Simulation summary

DFT-HSE06 run on In4AlGaP2As4 (Cm), +1.5% biaxial strain in the (001) plane finished: mean atomic volume = 26.2 Å³ per atom
DFT-HSE06 run on ZnGaAlSeTe3 (#1) finished: mean atomic volume = 29.4 Å³ per atom